DFT results

orthorhombic CoI₂ (space group #58) | r2SCAN+U+rVV10 | maximum altermagnetic spin splitting: 0.34 eV | average altermagnetic spin splitting: 0.070 eV | energy of the lowest non-altermagnetic order relative to the lowest altermagnetic order: 7.9 meV per magnetic atom
orthorhombic MoKF₄ (space group #43) | r2SCAN meta-GGA | maximum altermagnetic spin splitting: 0.04 eV | average altermagnetic spin splitting: 0.010 eV | energy of the lowest non-altermagnetic order relative to the lowest altermagnetic order: 11.1 meV per magnetic atom
tetragonal Fe₂ZnSe₄ (space group #121) | r2SCAN meta-GGA | maximum altermagnetic spin splitting: 0.27 eV | average altermagnetic spin splitting: 0.038 eV | energy of the lowest non-altermagnetic order relative to the lowest altermagnetic order: 26.8 meV per magnetic atom
Fe2S3 (space group R-3c) | r2SCAN meta-GGA | maximum altermagnetic spin splitting: 0.44 eV | energy of the lowest non-altermagnetic order relative to the lowest altermagnetic order: 176.3 meV per magnetic atom
orthorhombic OsLiO₃ (space group #62) | r2SCAN meta-GGA | maximum altermagnetic spin splitting: 0.28 eV | average altermagnetic spin splitting: 0.042 eV | energy of the lowest non-altermagnetic order relative to the lowest altermagnetic order: 29.9 meV per magnetic atom
CuRhO(AsO4) (space group C2/c) | r2SCAN meta-GGA | maximum altermagnetic spin splitting: 0.25 eV | average altermagnetic spin splitting: 0.039 eV | energy of the lowest non-altermagnetic order relative to the lowest altermagnetic order: 1.4 meV per magnetic atom
CsMnHO (space group Ima2) | r2SCAN meta-GGA | maximum altermagnetic spin splitting: 0.12 eV | average altermagnetic spin splitting: 0.013 eV | energy of the lowest non-altermagnetic order relative to the lowest altermagnetic order: 5.0 meV per magnetic atom
orthorhombic Mn₂OF₂ (space group #33) | r2SCAN+U | maximum altermagnetic spin splitting: 0.09 eV | average altermagnetic spin splitting: 0.015 eV | energy of the lowest non-altermagnetic order relative to the lowest altermagnetic order: 5.8 meV per magnetic atom